SmMn$_2$Si$_2$ (#139), biaxially strained by -2% in the (001) plane by PBEsol (remark: without LO-TO splitting) → highest phonon wavenumber at q = 0 (without LO–TO splitting) 398 cm^-1
Sn$_2$PbSeTe$_2$ (#164) by PET-OMAD-S (machine-learned potential) (remark: without LO-TO splitting) → highest phonon wavenumber at q = 0 (without LO–TO splitting) 131 cm^-1
HgZn2In (F-43m) by LDA (remark: without LO-TO splitting) → highest phonon wavenumber at q = 0 (without LO–TO splitting) 102 cm^-1
NbCu (Pm-3m) by PET-OMAD-S (machine-learned potential) (remark: without LO-TO splitting) → highest phonon wavenumber at q = 0 (without LO–TO splitting) 171 cm^-1